First-principles data

[DFT-r2SCAN] NbRuGe (Pnma): ρ = 9.54 g/cm3, decomposition energy (negative if stable) = 12 meV per atom, E_coh = 6.00 eV per atom, density of states at the Fermi level = 0.73 per eV per atom
[r2SCAN+rVV10] Pb(OH)2 (Pnnm): ρ = 6.06 g/cm3, decomposition energy (negative if stable) = 101 meV per atom, E_coh = 3.75 eV per atom; vs experimental value: Pb(OH)2 (phase not stated): density = 5.69 g/cm³
[DFT-r2SCAN] Ba2SrUO6 (P21/c): ρ = 6.63 g/cm3, decomposition energy (negative if stable) = -31 meV per atom, E_coh = 6.18 eV per atom
[DFT-r2SCAN] Li2AgSb (F-43m): ρ = 5.59 g/cm3, decomposition energy (negative if stable) = -6 meV per atom, E_coh = 2.65 eV per atom
[DFT-r2SCAN] LiScPtSn (F-43m): ρ = 8.92 g/cm3, decomposition energy (negative if stable) = -82 meV per atom, E_coh = 4.64 eV per atom
[DFT-r2SCAN] BiOF (Pnma): ρ = 9.27 g/cm3, decomposition energy (negative if stable) = 13 meV per atom, E_coh = 3.93 eV per atom; vs experimental value: BiOF (zavaritskite, P4/nmm): density = 9 g/cm³ (measured specific gravity)
[r2SCAN+U] RbMnF5 (C2/c): ρ = 3.63 g/cm3, decomposition energy (negative if stable) = 42 meV per atom
[r2SCAN+rVV10] Cs2K2AuBi (P-6m2): ρ = 5.08 g/cm3, decomposition energy (negative if stable) = 59 meV per atom, E_coh = 2.04 eV per atom
[DFT-r2SCAN] AcMnSi (P4/nmm): ρ = 6.98 g/cm3, decomposition energy (negative if stable) = -35 meV per atom, E_coh = 4.33 eV per atom, density of states at the Fermi level = 0.28 per eV per atom
[DFT-r2SCAN] PdSn2 (Pa-3): ρ = 8.12 g/cm3, decomposition energy (negative if stable) = 130 meV per atom, E_coh = 3.75 eV per atom, density of states at the Fermi level = 0.52 per eV per atom
[DFT-r2SCAN] NaInSn2Sb4 (I-4): ρ = 4.89 g/cm3
[DFT-r2SCAN] GdMgNi4 (F-43m): ρ = 8.19 g/cm3, decomposition energy (negative if stable) = -38 meV per atom, E_coh = 4.37 eV per atom, density of states at the Fermi level = 0.51 per eV per atom
[DFT-r2SCAN] Ti2NbAs3 (P6_3/mmc): ρ = 6.46 g/cm3, E_coh = 4.98 eV per atom, density of states at the Fermi level = 0.54 per eV per atom
[r2SCAN+rVV10] CsK2P (Fm-3m): ρ = 3.09 g/cm3, decomposition energy (negative if stable) = 1 meV per atom, E_coh = 1.90 eV per atom
[DFT-PBE] Cs2MnVBr6 (Fm-3m): ρ = 4.50 g/cm3, decomposition energy (negative if stable) = 84 meV per atom, E_coh = 3.09 eV per atom
[r2SCAN+rVV10] LiSrVO4 (I-4): ρ = 3.69 g/cm3, decomposition energy (negative if stable) = 46 meV per atom, E_coh = 5.74 eV per atom
[r2SCAN+rVV10] Bi25O24Cl27 (Cm): ρ = 6.11 g/cm3, decomposition energy (negative if stable) = 27 meV per atom, E_coh = 3.67 eV per atom
[DFT-PBE] RbCrBr3 (P6_3/mmc): ρ = 3.95 g/cm3, decomposition energy (negative if stable) = 76 meV per atom, E_coh = 2.90 eV per atom, density of states at the Fermi level = 0.97 per eV per atom
[r2SCAN+rVV10] H3AsO4 (P1), treated as non-magnetic: ρ = 3.22 g/cm3, E_coh = 3.82 eV per atom
[r2SCAN+rVV10] KNp2Se6 (Immm): ρ = 6.53 g/cm3, decomposition energy (negative if stable) = -40 meV per atom, E_coh = 4.40 eV per atom, density of states at the Fermi level = 0.38 per eV per atom
[r2SCAN+U+rVV10] Ni4CrCl10 (C2/m): ρ = 3.53 g/cm3, decomposition energy (negative if stable) = 26 meV per atom
[r2SCAN+U] K2FeO4 (P-3m1): ρ = 2.75 g/cm3, decomposition energy (negative if stable) = 105 meV per atom; vs experimental value: K2FeO4 (Pnma): density = 2.829 g/cm³
[DFT-PBEsol] K2SrWO5 (Imm2): ρ = 4.66 g/cm3
[DFT-r2SCAN] lawrencite (FeCl2): ρ = 3.13 g/cm3, decomposition energy (negative if stable) = -127 meV per atom, E_coh = 3.52 eV per atom; vs experimental value: density = 3.16 g/cm³ (hexagonal, 298 K), cohesive energy = 234 kcal/mol (298 K)